Compound  Symmetry  Case  Method  Remark  Result
Y2Ni4AlSi3  P-4m2  neutral Al-on-Si antisite (4-fold site), 30-atom cell, from the pure elements  r2SCAN+SOC  doubtful: it includes the strain energy of another functional's geometry  formation energy E_f 0.6 eV
In2GaAl3As6  P3m1  Ge substituting for In (site 2 of 2), 1 in 8  r²SCAN  doubtful: the moment doesn't fit the electron count, so bands are partly filled on this k-mesh  calculated largest gap near E_F 0.388 eV; calculated E_gap (HOMO-LUMO) 0.000 eV
ZnGaNO  Pca21  Ge substituting for Ga, 1 in 8  GGA-PBEsol  doubtful  substitution energy 1.3 eV
NbZrHfS6  -  2D sheet  GGA-PBEsol  -  vacuum work function 5.5 eV
Ti6C2O  P42/mnm, No. 136  -  HSE06  -  density of states within about 0.4 eV of the Fermi energy 0.372 states/eV per atom
In2CuAgTeS3  Cm, No. 8  -  HSE06  doubtful: it includes the strain energy of another functional's geometry  alloy formation enthalpy from the I-42m parent compounds AgCuIn2S4 and AgCuIn2Te4 23.25 meV per atom
BaIrAs2  -  (001) film, about 11 Å thick (on the ordered crystal's own axes)  HSE06  -  density of states within about 0.2 eV of the Fermi energy 0.370 states/eV per atom
TiP4  C2/c  -  MACE-MPA-0 (machine-learned potential)  -  heat of formation -0.5 eV/atom
Sb12Se2Te21  P1  far pair  MACE-MPA-0+D3(BJ) (machine-learned potential)  doubtful: the cell's symmetry or starting geometry may have kept it from a lower structure  pair interaction energy E_int (negative values indicate attraction) -0.100 eV
Mo5V4  I4/mmm, No. 139  (110) surface plane, 6.5 Å thick film  PET-OMat-S (machine-learned potential)  -  surface energy 2.7 J m-2
MoNb2ZrB4  C2/m, No. 12  -  r²SCAN  -  density of states within about 0.4 eV of the Fermi energy 0.242 states/eV per atom
MoHfAs  P-62m, No. 189  -  PET-OMat-S (machine-learned potential)  -  polycrystalline shear modulus in the Voigt-Reuss-Hill approximation 104.7 GPa; E_VRH 263.3 GPa; single-crystal elastic constant C11 321.0 GPa; single-crystal elastic constant C12 120.5 GPa; single-crystal elastic constant C13 112.7 GPa; single-crystal elastic constant C33 294.7 GPa
NbIr  P21/m  (001) surface, 9.8 Å film  r²SCAN  -  density of states within about 0.2 eV of the Fermi energy 0.720 states/eV per atom
CuNiSr2  R3m, No. 160  neutral vacant Sr site (Va_{Sr}) (site 2 of 2), 28-site supercell  r2SCAN+rVV10  -  density of states within about 0.4 eV of the Fermi energy 0.668 states/eV per atom
GaNi2Ti2  P4/mbm, No. 127  -  SOGGA  doubtful: it includes the strain energy of another functional's geometry  heat of formation -0.5 eV/atom
SnHfCd2Cu4S8  Amm2, No. 38  -  TPSS  doubtful: it includes the strain energy of another functional's geometry  heat of formation -0.5 eV/atom
SnAs  -  (100)-oriented film, thickness ≈ 8 Å  GGA-PBEsol  -  lattice parameter a 3.965 Å; unit cell dimension b 6.137 Å; mean distance to the closest neighbouring atom 2.695 Å; z_max − z_min of the atomic positions 5.843 Å
Hg2Cd5Se7  P1, No. 1  neutral Hg-on-Se antisite defect (Hg_{Se}) (site 5 of 7), 28-atom supercell, elemental reference states  r²SCAN  -  formation energy E_f 3.2 eV
BaIrRhB2  I-4m2  neutral Ba interstitial, 25-atom cell  HSE06  -  density of states within about 0.4 eV of the Fermi energy 0.276 states/eV per atom
Cu6MgSi2  P4/mmm, No. 123  -  r²SCAN  -  lattice parameter a 3.977 Å; c 7.656 Å
TlRbS  P3m1, No. 156  (11-20) surface plane, 8.6 Å thick film  r2SCAN+D3(BJ)-ATM  -  calculated band gap E_g 2.0 eV
RaFAt  P4/nmm  Cl substituting for F, 1 in 8  GGA-PBEsol  -  substitution energy 2.4 eV
SnPd3  I4/mmm, No. 139  (100) surface plane, 8.1 Å thick film  rev-vdW-DF2  -  calculated band gap E_g 0.0 eV
Ga2In3Te5  C2/m, No. 12  (100) surface plane, 10.9 Å thick film  r²SCAN  doubtful  density of states within about 0.2 eV of the Fermi energy 0.212 states/eV per atom